First-principles data

Within HSE06 ΔSCF on r²SCAN+rVV10 geometries, a Si atom (bonded to 2 H and 2 N, and to O of the surface) of intact adsorbed SiH2(NMe2)2 on hydroxylated monoclinic HfO2 (-111) facet with 2.3 terminal OH and 2.3 μ-OH groups per nm² (adsorption density 0.76 nm⁻²) (remark: not checked against measurements; a bond of the surface opens) is found to have a core-level Si 2p3/2 binding-energy shift (relative to Si bonded to 2 H and 2 N in gaseous SiH2(NMe2)2) of -0.10 eV.
A Si atom (in Cl5Si2; bonded to 2 Cl and Si, and to O of the surface) of the adsorbed product of the step O-H* + Si2Cl6 → O-Si(SiCl3)Cl2* + HCl (SiCl3 = trichlorosilyl) on (0001) face of GaN with three quarters of its outermost gallium atoms bound to OH and the remainder to H2O (adsorption density 0.95 nm⁻²) was studied in HSE06 ΔSCF on r²SCAN+rVV10 geometries (remark: not checked against measurements; the slab has an unscreened polarization field; the surface is metastable, as it has a lower form; the product may have lower forms), where its Si 2p3/2 core-level shift (CLS) from the line of Si with bonds to 3 Cl and to Si in gas-phase Si2Cl6 equals -2.00 eV.
Within RPBE ΔSCF on r²SCAN+rVV10 geometries, a Si atom (bonded to 2 Cl, and to 4 W of the surface) of intact adsorbed SiH2Cl2 on pristine W(110) (adsorption density 0.88 nm⁻²) (remark: not checked against measurements; at best metastable, as a reacted form is lower) is found to have a work-function-corrected Si 2p3/2 BE shift (adsorbate-free surface Φ added) relative to Si coordinated by 2 H and 2 Cl in gas-phase SiH2Cl2 of -2.95 eV.
A Si atom (in H5Si2; bonded to 2 H and Si, and to O of the surface) of reacted Si2H6 (split into H5Si2 (on O) and H (on Ga)) on clean β-Ga2O3(010) surface (adsorption density 0.73 nm⁻²) was studied in HSE06 ΔSCF on r²SCAN+rVV10 geometries (remark: not checked against measurements; the surface is metastable, as it has a lower form; other products may be lower), where its Si 2p3/2 core-level shift (CLS) from the line of Si with bonds to 3 H and to Si in gas-phase Si2H6 equals 0.62 eV.
A Si atom (in Cl5Si2; bonded to 3 Cl and Si) of the adsorbed product of the step O-H* + Si2Cl6 → O-Si(SiCl3)Cl2* + HCl (SiCl3 = trichlorosilyl) on hydroxylated wurtzite ZnO(10-10), with 3.0 terminal OH, 3.0 bridging OH and 3.0 H2O per nm² (coverage 0.75 per nm²) was studied in PBEsol ΔSCF on r²SCAN+rVV10 geometries (remark: not checked against measurements; the product may have lower forms), where its Si 2p3/2 core-level shift (CLS) from the line of Si with bonds to 3 Cl and to Si in gas-phase Si2Cl6 equals -1.57 eV.
A Si atom (in C4H12NSi; bonded to 2 H and N, and to N of the surface) of the adsorbed product of the step SiH2(NEt2)2 → SiH2(NEt2)* + NEt2* on bare (100) face of TiN (adsorption density 0.86 nm⁻²) was studied in PBEsol ΔSCF on r²SCAN+rVV10 geometries (remark: not checked against measurements; the program warned about the relaxation's electronic state; the product may have lower forms; the hole is probably overscreened in this small cell), where its core-level Si 2p3/2 binding-energy shift (relative to Si bonded to 2 H and 2 N in gaseous SiH2(NEt2)2, after adding the adsorbate-free surface's work function) equals -1.32 eV.
Within r²SCAN ΔSCF on r²SCAN+rVV10 geometries, a Si atom (bonded to 3 C and Cl) of intact adsorbed SiMe3Cl on bare β-Si3N4(10-10) (coverage 0.76 per nm²) (remark: not checked against measurements; at best metastable, as a reacted form is lower) is found to have a shift of the silicon 2p3/2 binding energy from that of silicon bonded to 3 C and one Cl in trimethylsilyl chloride vapour of 0.84 eV, an initial-state Si 2p3/2 chemical shift relative to Si bonded to 3 C and Cl in gaseous chlorotrimethylsilane (SiMe3Cl) of 1.84 eV and a final-state (screening) part of the Si 2p3/2 shift relative to Si bonded to 3 C and Cl in gaseous SiMe3Cl of -1.00 eV.